{"compound": "wurtz-stannite GaCd2AgS4", "method": "PBEsol+D3(BJ)", "hole effective mass (harmonic mean over directions) [m_0]": 0.419}
{"compound": "MgCdZn4S6", "space_group": "Cm", "method": "DFT (PBEsol)", "hole effective mass (harmonic mean over directions) [m_0]": 0.465}
{"compound": "BaAl2Zr2O8 (barium aluminum zirconium oxide)", "space_group": "P-3", "method": "DFT (PBEsol)", "hole effective mass (harmonic mean over directions) [m_0]": 4.364, "Hill-averaged shear modulus G_H [GPa]": 22.59, "VRH Young's modulus [GPa]": 61.32, "elastic stiffness c11 [GPa]": 111.7, "elastic stiffness c12 [GPa]": 58.78}
{"compound": "rhombohedral lanthanum aluminate", "method": "vdW-DF2", "remark": "doubtful", "hole effective mass (harmonic mean over directions) [m_0]": 1.686}